Simulation summary

At the GGA-PBEsol level, ordered ZnTe0.75Se0.25 in Amm2 shows a computed VBM–CBM gap of 0.7 eV. According to HSE06@PBE, PbFCl-type BrCaH has a computed VBM–CBM gap of 5.3 eV. At the HSE03 level, PbCdSSe in R3m shows a computed VBM–CBM gap of 1.0 eV. At the HSE06@PBE level, InAlO3 in R-3c shows a computed VBM–CBM gap of 3.6 eV. At the GGA-PBEsol level, IrO4Ti(100) surface in Cmmm (slab thickness = 6.4 Å) shows a computed VBM–CBM gap of 0.0 eV. According to RPBE, Heusler MnNi2Sb has a computed VBM–CBM gap of 0.0 eV. At the r²SCAN level, AlBiCu6 in P-6m2 shows a computed VBM–CBM gap of 0.0 eV. According to LDA, ordered Mg0.25Cd0.5Zn0.25O(11-20) surface in P3m1 (slab thickness = 5.1 Å) has a computed VBM–CBM gap of 1.2 eV. According to WC, chalcopyrite CuSe2Tl(110) surface (slab thickness = 4.1 Å) has a computed VBM–CBM gap of 0.3 eV. According to GGA-PBE, AlAs2Ga2P(11-20) surface in P3m1 (slab thickness = 5.9 Å) has a computed VBM–CBM gap of 0.3 eV. According to HSE06, Ba2BiCaN in P4/mmm has a computed VBM–CBM gap of 0.2 eV. According to HSE06+D3(BJ), MgO2Pb in P4/nmm has a computed VBM–CBM gap of 2.8 eV.